Nb1 P1 Ru1 (space group F-43m) | PBEsol+DMFT | largest lasting moment of a d shell in the paramagnet: 0.000 μB | largest instantaneous moment of a d shell: 1.659 μB
Fe4 Ta1 Ti1 (space group F-43m) | PBEsol+DMFT | largest lasting moment of a d shell in the paramagnet: 0.784 μB | largest instantaneous moment of a d shell: 1.971 μB | mass enhancement of the quasiparticles: 1.963